Calculated properties

Calculations on the reaction Ru(CH2CHCHCH2)(PhEt)* → Ru(cyclo[C(CHCH3)CHCHCHCHCH])(CH2CHCHCH2)* + H* on Ru(0001) precovered with 7.5 NH per nm² (1.59 nm² cell, PhEt: ethylbenzene) with harmonic transition-state theory on r2SCAN+rVV10//rev-vdW-DF2 (remark: the same calculation in rev-vdW-DF2 missed its lab check on clean surfaces' barriers; may be too fast, as any rise to the separated fragments isn't counted) yield a log10(k_f/s⁻¹) at 200 °C of 6.1, a log10(k_f/s⁻¹) at 300 °C of 7.3, a log10(k_f/s⁻¹) at 400 °C of 8.1 and a log10 γ (reaction probability per gas-phase collision with the surface, no blocking by the layer, 300 °C) of 0.0.
Calculations on the reaction MoH2Cp2* → MoH2(cyclo[CCHCHCHCH])(Cp)* + H* on Mo(110) precovered with 11.4 H per nm² (1.75 nm² cell) with harmonic transition-state theory on optB88-vdW//rev-vdW-DF2 (remark: the same calculation in rev-vdW-DF2 missed its lab check on clean surfaces' barriers; an adsorbed state may be short-lived; the barrier may be far too high, as the path may not begin at the reactant's lowest pose; may be too fast, as any rise to the separated fragments isn't counted) yield a log10(k_f/s⁻¹) at 200 °C of 4.0, a log10(k_f/s⁻¹) at 300 °C of 5.6 and a log10(k_f/s⁻¹) at 400 °C of 6.8.